Computed values

1. marcasite-type RuSb2 in Pnnm, holes: r2SCAN + SOC (remark: The undoped crystal's own electrons and holes change the coefficient by 10 μV/K or more up to 10¹⁸ per cm³ at 300 K, up to 10²⁰ at 600 K and up to 10²⁰ at 900 K, and the second set's often at heavier doping and lower temperature too. Those values hang on the gap, and on giving electrons and holes the same relaxation time. HSE06 gives these bands a gap of 0.52 eV) thermopower S with 1e+18 carriers/cm³ at 900 K 72 μV K⁻¹, thermopower S with 1e+19 carriers/cm³ at 900 K 91 μV K⁻¹, thermopower S with 1e+20 carriers/cm³ at 900 K 209 μV K⁻¹, thermopower S with 1e+21 carriers/cm³ at 900 K 172 μV K⁻¹
2. double perovskite Ba2LuNbO6, electrons: HSE06 + SOC thermopower S with 1e+18 carriers/cm³ at 900 K -768 μV K⁻¹, thermopower S with 1e+19 carriers/cm³ at 900 K -570 μV K⁻¹, thermopower S with 1e+20 carriers/cm³ at 900 K -372 μV K⁻¹, thermopower S with 1e+21 carriers/cm³ at 900 K -177 μV K⁻¹
3. In5GaF8 in I-4, holes: HSE06 + SOC thermopower S with 1e+18 carriers/cm³ at 900 K 846 μV K⁻¹, thermopower S with 1e+19 carriers/cm³ at 900 K 647 μV K⁻¹, thermopower S with 1e+20 carriers/cm³ at 900 K 449 μV K⁻¹, thermopower S with 1e+21 carriers/cm³ at 900 K 250 μV K⁻¹
4. Sr4Bi2O in I4mm, No. 107, holes: HSE06 + SOC thermopower S with 1e+18 carriers/cm³ at 900 K 529 μV K⁻¹, thermopower S with 1e+19 carriers/cm³ at 900 K 356 μV K⁻¹, thermopower S with 1e+20 carriers/cm³ at 900 K 176 μV K⁻¹, thermopower S with 1e+21 carriers/cm³ at 900 K 46 μV K⁻¹
5. VFeRuAl in F-43m, holes: r2SCAN + SOC (remark: The undoped crystal's own electrons and holes change the coefficient by 10 μV/K or more up to 10²⁰ per cm³ at 300 K, up to 10²¹ at 600 K and up to 10²¹ at 900 K, and the second set's often at heavier doping and lower temperature too. Those values, of which some even have their sign reversed, hang on the overlap, and on giving electrons and holes the same relaxation time. HSE06 gives these bands a gap of 0.71 eV) thermopower S with 1e+18 carriers/cm³ at 900 K -6 μV K⁻¹, thermopower S with 1e+19 carriers/cm³ at 900 K -5 μV K⁻¹, thermopower S with 1e+20 carriers/cm³ at 900 K 7 μV K⁻¹, thermopower S with 1e+21 carriers/cm³ at 900 K 88 μV K⁻¹
6. UO2F2 in R-3m, No. 166, electrons: HSE06 + SOC (remark: The electrons are so heavy that they may hop rather than move in bands, which the calculation assumes) thermopower S with 1e+18 carriers/cm³ at 900 K -909 μV K⁻¹, thermopower S with 1e+19 carriers/cm³ at 900 K -711 μV K⁻¹, thermopower S with 1e+20 carriers/cm³ at 900 K -512 μV K⁻¹, thermopower S with 1e+21 carriers/cm³ at 900 K -313 μV K⁻¹
7. AgAuTe4 in P2/c, No. 13, holes: HSE06 + SOC thermopower S with 1e+18 carriers/cm³ at 900 K -16 μV K⁻¹, thermopower S with 1e+19 carriers/cm³ at 900 K 16 μV K⁻¹, thermopower S with 1e+20 carriers/cm³ at 900 K 176 μV K⁻¹, thermopower S with 1e+21 carriers/cm³ at 900 K 107 μV K⁻¹
8. MoSi2-type OsAl2, holes: r2SCAN + SOC (remark: The undoped crystal's own electrons and holes change the coefficient by 10 μV/K or more up to 10¹⁸ per cm³ at 600 K and up to 10¹⁹ at 900 K, and the second set's often at heavier doping and lower temperature too. Those values hang on the gap, and on giving electrons and holes the same relaxation time. HSE06 gives these bands a gap of 1.05 eV) thermopower S with 1e+18 carriers/cm³ at 900 K 191 μV K⁻¹, thermopower S with 1e+19 carriers/cm³ at 900 K 308 μV K⁻¹, thermopower S with 1e+20 carriers/cm³ at 900 K 232 μV K⁻¹, thermopower S with 1e+21 carriers/cm³ at 900 K 114 μV K⁻¹